{"compound": "Y4RuPt3 (110)", "space_group": "P4/mmm, no. 123", "system": "film 7.3 angstroms in thickness", "method": "HSE06", "calculated energy gap [eV]": 0.0}
{"compound": "Sr2PdO4 (010)", "space_group": "Pbam, no. 55", "system": "film 14.6 angstroms in thickness", "method": "HSE06", "calculated energy gap [eV]": 2.3}
{"compound": "Fe3Co2Pd (110)", "space_group": "P4/mmm, no. 123", "system": "film 3.8 angstroms in thickness", "method": "PBEsol+DMFT", "calculated energy gap [eV]": 0.0}
{"compound": "aluminum antimonide", "space_group": "P42/mnm, no. 136", "method": "PBEsol", "calculated energy gap [eV]": 0.7, "experimental value": "AlSb (sphalerite, F-43m): band gap = 1.58 eV (300 K, indirect)"}
{"compound": "BaSrNCl (11-20)", "space_group": "R3m, no. 160", "system": "film 3.9 angstroms in thickness", "method": "HSE12s", "calculated energy gap [eV]": 1.7}
{"compound": "Au6CuIn2 (110)", "space_group": "P42/mnm, no. 136", "system": "film 12.5 angstroms in thickness", "method": "HSE06", "calculated energy gap [eV]": 0.0}
{"compound": "Fr2NiCl6 (110)", "space_group": "Fm-3m, no. 225", "system": "film 14.5 angstroms in thickness", "method": "HSE06", "calculated energy gap [eV]": 2.0}
{"compound": "HfSnO4", "system": "(001) thin film, ≈10-Å-thick layer, indices in the ordered crystal's lattice basis", "method": "HSE06", "calculated energy gap [eV]": 4.0}